Simulation summary

Compound; Symmetry; System; Theory; Remark; Result
Bi14Mo5O36; C2; p-type carriers; r2SCAN with spin–orbit coupling; The holes are so heavy that they may hop rather than move in bands, which the calculation assumes; "max. power factor/τ (T = 600 K) 4.0 ×10¹⁰ W/(m K² s); max. power factor/τ (T = 900 K) 4.9 ×10¹⁰ W/(m K² s)"
Ca2B2O5; P212121; holes; r2SCAN with spin–orbit coupling; The holes are so heavy that they may hop rather than move in bands, which the calculation assumes; "max. power factor/τ (T = 300 K) 5.8 ×10¹⁰ W/(m K² s); max. power factor/τ (T = 600 K) 7.9 ×10¹⁰ W/(m K² s); max. power factor/τ (T = 900 K) 9.0 ×10¹⁰ W/(m K² s)"
Sb2Sn2Te5; P-3m1; negative charge carriers (e⁻); HSE06 with spin–orbit coupling; -; max. power factor/τ (T = 300 K) 16 ×10¹⁰ W/(m K² s)
F2LiO8Si2Y3; C2/c; p-type carriers; r2SCAN with spin–orbit coupling; The holes are so heavy that they may hop rather than move in bands, which the calculation assumes; "max. power factor/τ (T = 300 K) 9.0 ×10¹⁰ W/(m K² s); max. power factor/τ (T = 600 K) 11 ×10¹⁰ W/(m K² s); max. power factor/τ (T = 900 K) 12 ×10¹⁰ W/(m K² s)"
Ag2Ba2HfSe5; C2/m; p-type carriers; r2SCAN with spin–orbit coupling; The undoped crystal's own electrons and holes change the coefficient by 10 μV/K or more up to 10¹⁸ per cm³ at 600 K and up to 10¹⁹ at 900 K, and the second set's often at heavier doping and lower temperature too. Those values, of which some even have their sign reversed, hang on the gap, and on giving electrons and holes the same relaxation time. r2SCAN usually makes a gap too narrow. HSE06 gives these bands a gap of 0.85 eV; maximum S²σ/τ at 900 K for abs(S) ≥ 100 μV/K 16 ×10¹⁰ W/(m K² s)
Ca4V2O9; P-3c1; electrons; HSE06 with spin–orbit coupling; The electrons are so heavy that they may hop rather than move in bands, which the calculation assumes; "max. power factor/τ (T = 300 K) 8.7 ×10¹⁰ W/(m K² s); max. power factor/τ (T = 600 K) 7.9 ×10¹⁰ W/(m K² s); max. power factor/τ (T = 900 K) 7.5 ×10¹⁰ W/(m K² s)"
hexagonal GeSb2Te4; -; negative charge carriers (e⁻); r2SCAN with spin–orbit coupling; The undoped crystal's own electrons and holes change the coefficient by 10 μV/K or more up to 10¹⁸ per cm³ at 300 K, up to 10¹⁹ at 600 K and up to 10²⁰ at 900 K, and the second set's often at heavier doping and lower temperature too. Those values, of which some even have their sign reversed, hang on the gap, and on giving electrons and holes the same relaxation time. r2SCAN usually makes a gap too narrow. HSE06 gives these bands a gap of 0.21 eV; "max. power factor/τ (T = 600 K) 87 ×10¹⁰ W/(m K² s); max. power factor/τ (T = 900 K) 140 ×10¹⁰ W/(m K² s)"
GaInO5Zn2; P63/mmc; negative charge carriers (e⁻); r2SCAN with spin–orbit coupling; -; "max. power factor/τ (T = 600 K) 5.4 ×10¹⁰ W/(m K² s); max. power factor/τ (T = 900 K) 9.7 ×10¹⁰ W/(m K² s)"
metacinnabar (HgS); -; p-type carriers; HSE06 with spin–orbit coupling; -; "max. power factor/τ (T = 300 K) 12 ×10¹⁰ W/(m K² s); max. power factor/τ (T = 600 K) 35 ×10¹⁰ W/(m K² s); max. power factor/τ (T = 900 K) 65 ×10¹⁰ W/(m K² s)"
KCrO3Cl; P21/c; electrons; r2SCAN with spin–orbit coupling; The electrons are so heavy that they may hop rather than move in bands, which the calculation assumes; max. power factor/τ (T = 900 K) 4.6 ×10¹⁰ W/(m K² s)
K2S5Sn2; C2/c; p-type carriers; HSE06 with spin–orbit coupling; -; max. power factor/τ (T = 900 K) 28 ×10¹⁰ W/(m K² s)
O6Pb2TiZr; P4mm; negative charge carriers (e⁻); HSE06 with spin–orbit coupling; -; "max. power factor/τ (T = 300 K) 6.0 ×10¹⁰ W/(m K² s); max. power factor/τ (T = 600 K) 20 ×10¹⁰ W/(m K² s); max. power factor/τ (T = 900 K) 36 ×10¹⁰ W/(m K² s)"
Ba3Lu2O6; I4/mmm; holes; HSE06 with spin–orbit coupling; -; "max. power factor/τ (T = 300 K) 24 ×10¹⁰ W/(m K² s); max. power factor/τ (T = 600 K) 52 ×10¹⁰ W/(m K² s); max. power factor/τ (T = 900 K) 61 ×10¹⁰ W/(m K² s)"
Ba2Ca2SSb2; I4/mmm; negative charge carriers (e⁻); r2SCAN with spin–orbit coupling; The undoped crystal's own electrons and holes change the coefficient by 10 μV/K or more up to 10¹⁸ per cm³ at 900 K, and the second set's often at heavier doping and lower temperature too. Those values hang on the gap, and on giving electrons and holes the same relaxation time. r2SCAN usually makes a gap too narrow. HSE06 gives these bands a gap of 0.88 eV; maximum S²σ/τ at 900 K for abs(S) ≥ 100 μV/K 13 ×10¹⁰ W/(m K² s)
Bi6O20SrV4; P-1; p-type carriers; HSE06 with spin–orbit coupling; -; max. power factor/τ (T = 900 K) 9.1 ×10¹⁰ W/(m K² s)
H6LaO6P3; P-1; negative charge carriers (e⁻); HSE06 with spin–orbit coupling; -; "max. power factor/τ (T = 300 K) 12 ×10¹⁰ W/(m K² s); max. power factor/τ (T = 600 K) 14 ×10¹⁰ W/(m K² s); max. power factor/τ (T = 900 K) 15 ×10¹⁰ W/(m K² s)"